First-principles data

- CaRhSi (space group #129): r2SCAN+SOC average DOS within approximately ±0.2 eV of the Fermi level 0.455 states/eV per atom
- Pt6CuIn (space group #123): DFT (r2SCAN) (remark: doubtful: the average over energy may be far from the value at the Fermi level itself, and can even change the other way) average DOS within approximately ±0.4 eV of the Fermi level 0.791 states/eV per atom
- RbLiCl2 (space group #129): GW (G0W0@r2SCAN) theoretical width of the largest electronic gap close to EF 7.681 eV, theoretical E_gap (HOMO-LUMO) 7.681 eV
- Ag2CuVTe4 (space group #111), Cu_Ag (q = 0) center, 32-atom cell, from the pure elements: DFT (r2SCAN) formation enthalpy -0.17 eV